Calculated properties

- Rh (Fm-3m, no. 225), free-standing (111) nanofilm (thickness 1.1 nm), 5 atomic planes, ordered array of 8 Cl adatoms per nm² on the upper surface, at 300 K, current flow in the [10-1] direction: RPBE on rescaled r²SCAN geometries (remark: not checked against measurements; the adsorbed atoms are so close that they probably repel and overlap) ballistic conductance per width (Fermi level shifted by -0.2 eV) 22.9 G₀/nm, ballistic conductance per width (Fermi level shifted by -0.1 eV) 22.0 G₀/nm, ballistic conductance per width (Fermi level shifted by +0.1 eV) 20.7 G₀/nm, ballistic conductance per width (Fermi level shifted by +0.2 eV) 20.5 G₀/nm
- RuAl (Pm-3m, no. 221), free-standing (100) nanofilm (thickness 1.04 nm), 7 atomic layers thick, Al-terminated top and bottom, top side covered with 5.6 ordered O adatoms per nm², current in the [010] direction at 300 K: PBEsol on rescaled r²SCAN geometries (remark: not checked against measurements) ballistic conductance per width (Fermi level shifted by -0.2 eV) 10.8 G₀/nm, ballistic conductance per width (Fermi level shifted by -0.1 eV) 9.68 G₀/nm, ballistic conductance per width (Fermi level shifted by +0.1 eV) 8.39 G₀/nm, ballistic conductance per width (Fermi level shifted by +0.2 eV) 7.57 G₀/nm